Calculated properties

With DFT-PBEsol, we obtain for the Σ11 (995)/(-3 -3 13)[1-10] asymmetric tilt grain boundary in diamond-cubic Si (remark: from thin grains and few k-points, so it can be tenths of an eV off) a highest occupied state energy referenced to the bulk valence-band maximum of -0.06 eV and a lowest empty level relative to the bulk CBM of 0.06 eV.